## AgPd2Sn (#225), pair: Ag Pd
a learned potential, in random cells that it relaxed and DFT didn't results
MLIP ordering energy (MLIP-relaxed cells, no DFT relaxation): 75 meV atom⁻¹

## Li8SiSn (#166), pair: Si Sn
a learned potential, in random cells that it relaxed and DFT didn't results
MLIP ordering energy (MLIP-relaxed cells, no DFT relaxation): -5 meV atom⁻¹